Computed values

* tungsten disulfide, ultrathin sheet, bilayer, 180° twist, S on top of S: SevenNet-l3i5+D3(BJ) (machine-learned potential) bilayer binding energy 0.405 J m⁻²
* MoSSe, ultrathin sheet, bilayer, one layer rotated by 180°, S at the hollow site: rev-vdW-DF2 bilayer binding energy 0.326 J m⁻²
* BiSbS3, ultrathin sheet, bilayer, 180° twist, S on top of S: PET-MAD-S 1.6+D3(BJ) (machine-learned potential) bilayer binding energy 0.169 J m⁻²
* CdBr2, sheet, two layers, turned 180°, Br over Br: PBE+D3 bilayer binding energy 0.128 J m⁻²
* InGaSe2, sheet, two layers, turned 180°, Se over a hollow: PET-OMAD-S+D3(BJ) (machine-learned potential) bilayer binding energy 0.492 J m⁻²
* lead selenide, ultrathin sheet, bilayer, 0° twist, Pb at the hollow site: rev-vdW-DF2 bilayer binding energy 0.304 J m⁻²
* Ga2SeS, ultrathin sheet, bilayer, one layer rotated by 180°, Se directly above Ga: SevenNet-l3i5+D3(BJ) (machine-learned potential) bilayer binding energy 0.292 J m⁻²
* lead(II) bromide, ultrathin sheet, 2L, parallel, top-layer Br over bottom-layer Pb: rev-vdW-DF2 bilayer binding energy 0.161 J m⁻²
* WSeTe, ultrathin sheet, 2L, parallel, top-layer Te over bottom-layer Se: PBE+D3(BJ) bilayer binding energy 0.382 J m⁻²
* Bi2Se2Te, ultrathin sheet, bilayer, one layer rotated by 180°, Se directly above Te: r2SCAN+D3(BJ) bilayer binding energy 0.309 J m⁻²
* molybdenum disulphide, ultrathin sheet, parallel-stacked bilayer, S on top of S: vdW-DF-cx bilayer binding energy 0.307 J m⁻²
* InGaS2, sheet, two layers, parallel, S over a hollow: MACE-MPA-0+D3(BJ) (machine-learned potential) bilayer binding energy 0.318 J m⁻²
* BiSbSe2Te, sheet, two layers, parallel, Se over Sb: HSEsol (remark: doubtful: it includes the strain energy of another functional's geometry) bilayer binding energy 0.050 J m⁻²
* Zn2PI, ultrathin sheet, 2L, parallel, top-layer I over bottom-layer P: PBE+D3(BJ) bilayer binding energy 0.228 J m⁻²
* WSTe, sheet, two layers, turned 180°, S over W: PET-OMat-S+D3(BJ) (machine-learned potential) bilayer binding energy 0.596 J m⁻²
* cadmium fluoride, ultrathin sheet, bilayer, one layer rotated by 180°, F directly above Cd: PBE+D3(BJ) bilayer binding energy 0.295 J m⁻²